1. trigonal V2Os3Al (P-3m1, no. 164): DFT (r2SCAN) bulk modulus B_0 292 GPa
2. Pt2InSb (P-6m2): r2SCAN+rVV10 net magnetization 0.0 μB per atom
3. monoclinic ordered Mg1.5Cd0.5Au3 (P21/m, no. 11), (31-1) facet: DFT (r2SCAN) workfunction 4.3 eV
4. hexagonal Na2O2 (sodium peroxide) (P-62m, no. 189): r2SCAN+rVV10 ΔE_f -1.2 eV per atom [experimental value: formation enthalpy = -510 kJ/mol (hexagonal, 298 K)]
5. rhombohedral Ag8RhV7F48 (R-3, no. 148): DFT (r2SCAN) volumetric mass density 4.18 g/cm^3, decomposition energy ΔE_d (compound minus competing phases) 1 meV per atom, cohesion energy 4.05 eV per atom
6. cubic ordered Mg0.75Zn0.25Te (P-43m, no. 215): hybrid DFT (HSE06) theoretical smallest direct band-gap energy E_g,dir 2.76 eV, theoretical E_g (with SOC) 2.47 eV, volumetric mass density 4.14 g/cm^3, decomposition energy ΔE_d (compound minus competing phases) 12 meV per atom
7. tetragonal ordered Hf0.8Zr0.2N (I4/m, no. 87): DFT (r2SCAN) G 162 GPa, Young's modulus E 407 GPa
8. orthorhombic ScAsS (Pnma, no. 62): DFT (r2SCAN) volumetric mass density 4.62 g/cm^3, decomposition energy ΔE_d (compound minus competing phases) 59 meV per atom, cohesion energy 4.79 eV per atom, total DOS at the Fermi energy 0.01 per eV per atom
9. orthorhombic MgSb2 (Immm, no. 71), (011) facet: r2SCAN+rVV10 surface formation energy 0.4 J/m2
10. orthorhombic BaNb2O6 (barium metaniobate) (Pbam, no. 55): DFT (r2SCAN) bulk modulus B_0 121 GPa
11. tetragonal Sm5Bi4Te (I4/m, no. 87): r2SCAN+rVV10 volumetric mass density 8.81 g/cm^3, decomposition energy ΔE_d (compound minus competing phases) 0 meV per atom, total DOS at the Fermi energy 0.23 per eV per atom
12. wurtz-stannite Cu2CdSiSe4: the study of doping limits (r2SCAN, against HSE06's band edges) n-type pinning energy below the CBM 0.69 eV, p-type pinning energy relative to the VBM 0.10 eV
13. tetragonal CaPt2Zn2 (I4/mmm, no. 139): r2SCAN+rVV10 volumetric mass density 10.19 g/cm^3, decomposition energy ΔE_d (compound minus competing phases) 58 meV per atom, cohesion energy 4.28 eV per atom, total DOS at the Fermi energy 0.33 per eV per atom
14. monoclinic Ga6Se7 (P21/m, no. 11): the study of doping limits (r2SCAN+rVV10, against HSE06's band edges) n-type pinning energy below the CBM 1.145 eV
15. monoclinic Zr3Se3S (Cm, no. 8): r2SCAN+rVV10 (remark: the magnetic order is undecided) net magnetization 0.0 μB per atom
16. orthorhombic Sc3SbS (Pnma, no. 62): r2SCAN+rVV10 bulk modulus B_0 87 GPa
17. rhombohedral Mg2NCl (magnesium nitride chloride) (R-3m, no. 166): r2SCAN+rVV10 average volume per atom 14 Å³/atom
18. rhombohedral LaAlH6 (R-3m, no. 166): DFT (r2SCAN) G 47 GPa, Young's modulus E 116 GPa
19. triclinic Y36VW5O72 (P-1, no. 2): DFT (r2SCAN) (remark: the magnetic order is undecided) net magnetization 0.0 μB per atom
20. monoclinic K2TeBr2Cl4 (P21/c, no. 14): G₀W₀@r2SCAN (with r2SCAN's spin-orbit coupling added) theoretical E_g^dir (G0W0+SOC) 4.11 eV, theoretical direct QP gap minus fundamental QP gap (G_0W_0, SOC included) 0.18 eV
21. cubic CaNi7O12 (Im-3, no. 204): DFT (r2SCAN) volumetric mass density 5.93 g/cm^3, decomposition energy ΔE_d (compound minus competing phases) 42 meV per atom, cohesion energy 4.69 eV per atom, total DOS at the Fermi energy 0.13 per eV per atom
22. LiSrSb (Pnma): DFT (r2SCAN) net magnetization 0.0 μB per atom
23. monoclinic Nb2BeSi (P21/m, no. 11): DFT (r2SCAN) mean E_vac for a set of vacancies 2.87 eV
24. trigonal DySnSbO6 (P312, no. 149): DFT (r2SCAN) bulk modulus B_0 160 GPa
25. pyrochlore Sc2Si2O7 (Fd-3m), interstitial S: the study of a defect (r2SCAN, against HSE06's band edges) defect formation energy E_f (E_F at midgap, most favorable chemical potentials) 7.99 eV, ΔE_f of the interstitial (E_F at mid-gap, μ of the pure element) 7.99 eV
26. monoclinic Nd2Mo3O12 (C2/c, no. 15): DFT (r2SCAN) average volume per atom 15 Å³/atom
27. orthorhombic Mg5NbRh6 (Cmmm, no. 65), (100) facet: DFT (r2SCAN) surface formation energy 1.8 J/m2
28. Pb2WO5 (C2/m), neutral O vacancy, O-rich: r2SCAN+rVV10 defect formation enthalpy ΔH_f 4.1 eV
29. trigonal TaIr3Al2 (P-3m1, no. 164): DFT (r2SCAN) ΔE_f -0.8 eV per atom
30. HgCdS2 (I-42d): r2SCAN+rVV10 ΔE_f -0.5 eV per atom
31. AlSiCN (P3m1), interstitial P: the study of a defect (r2SCAN, against HSE06's band edges) defect formation energy E_f (E_F at midgap, most favorable chemical potentials) 7.96 eV, ΔE_f of the interstitial (E_F at mid-gap, μ of the pure element) 7.94 eV
32. B2 OsAl, (110) facet: DFT (r2SCAN) workfunction 4.9 eV